First-principles data

| Crystal | System | Theory | Result |
|---|---|---|---|
| gaseous Ru(allyl)I(CO)3⁻ | doublet, rearranged, anion of: (allyl)tricarbonyliodoruthenium | ωB97X-D3(BJ) | zero-point energy 2.603 eV |
| gaseous W(NtBu)⁺ | quartet, cation of: (tert-butylimido)tungsten | ωB97X-D3(BJ) | zero-point energy 3.463 eV |
| gaseous Ru(EtCp)(CO)2⁻ | singlet, anion of: dicarbonyl(ethylcyclopentadienyl)ruthenium | ωB97X-D3(BJ) | zero-point energy 4.279 eV |
| gaseous In(Me-amd) | name: (N,N'-dimethylacetamidinato)indium | ωB97X-D3(BJ) | zero-point energy 3.560 eV |
| gaseous PdF3 | name: palladium trifluoride | ωB97X-D3(BJ) | zero-point energy 0.151 eV |
| gaseous AsH(NMe2)⁻ | singlet, anion of: (dimethylamido)hydridoarsenic | ωB97X-D3(BJ) | zero-point energy 2.400 eV |
| gaseous MgMe⁻ | singlet, anion of: methylmagnesium | ωB97X-D3(BJ) | zero-point energy 0.878 eV; lowest harmonic wavenumber 365 cm-1; highest harmonic wavenumber 3033 cm-1 |
| gaseous Zr(OtBu)3⁻ | singlet, anion of: tris(tert-butoxo)zirconium | ωB97X-D3(BJ) | zero-point energy 10.223 eV |